Simulation summary

Calculations on an O atom (neighbours Ga at 1.87 Å (which has 5 O), Zn at 1.91 Å (4 O), In at 2.10 Å (5 O); 2.56 Å from the defect) at interstitial H (charge -1; as H on metal; nearest metals Zn at 1.6 Å, In at 2.0 Å, Zn at 2.5 Å, Zn at 2.5 Å and Ga at 3.0 Å) in amorphous InGaZnO4 with HSE06 on r2SCAN geometries (remark: such values missed their lab check; a learned potential made the glass; usually not the lowest form at this charge) yield a ¹⁷O QCC (C_Q) of 4.43 MHz and an electric field gradient asymmetry parameter of 0.70.